{"compound": "monoclinic Y6P3TeS2", "space_group": "C2/m", "method": "PET-OMAD-S (machine-learned potential)", "remark": "without LO-TO splitting", "top optical phonon [cm⁻¹]": 357}
{"compound": "trigonal CaCo2O6", "space_group": "P-31m", "method": "DFT-HSE06", "calculated band gap [eV]": 0.00}
{"compound": "tetragonal SrAg2Se2", "space_group": "I4/mmm", "method": "DFT-r2SCAN", "hole mass (harmonic mean over directions) [m_e]": 0.818}
{"compound": "LiTiPdAl", "space_group": "F-43m", "method": "PET-OMAD-S (machine-learned potential)", "energy of formation [eV per atom]": -0.56}